Computed values

Formula & Space group & Case & Method & Remark & Result \\
\hline
Mo2V (001) surface & I4/mmm & 9.2 Å film & HISS & - & density of states within about 0.2 eV of the Fermi level 1.023 states/eV per atom \\
Al2PtBa & R3m & - & rev-vdW-DF2 & doubtful: it includes the strain energy of another functional's geometry & formation energy -0.71 eV/atom \\
SnYLa2 & P4/mmm & point defect V_Y^×, 32-atom cell, from the pure elements & PET-OMat-S (machine-learned potential) & - & formation energy 0.78 eV \\
Cu2Ag3 & R-3m & - & PET-OMat-S (machine-learned potential) & - & shear modulus (Hill average) 29.12 GPa; Young's modulus (Hill average) 79.81 GPa; elastic constant C11 152.1 GPa; elastic constant C12 85.64 GPa; elastic constant C13 73.00 GPa; elastic constant C33 155.2 GPa \\